Compound, Space group, Functional, Volume [Å³ per atom]
RbHInBP2O9, P-1, DFT-PBE, 13.0